{"compound": "TaSi2C3", "space_group": "P3m1", "method": "PET-OMat-S (machine-learned potential)", "cell volume per atom [Å^3/atom]": 11.1}
{"compound": "Mg-Au-Ag compound Mg2AuAg", "space_group": "Fm-3m", "system": "(110)-oriented surface, film 18.5 angstroms in thickness", "method": "r2SCAN+SOC", "density of electronic states g(E) within roughly 0.2 eV on either side of the Fermi level [states/eV per atom]": 0.295}
{"compound": "MgCd2SSe2(100) slab", "space_group": "Cmc21", "system": "film 6.3 angstroms in thickness", "method": "HSE06", "avg. NN distance rNN [Å]": 2.543, "extent of the slab's atomic coordinates along the surface normal [Å]": 4.413, "shortest interatomic distance d_min [Å]": 2.500}
{"compound": "Cr3N (chromium nitride)", "space_group": "P6322", "system": "(11-20)-oriented surface, film 9.2 angstroms in thickness", "method": "HSE12s", "WF [eV]": 3.63}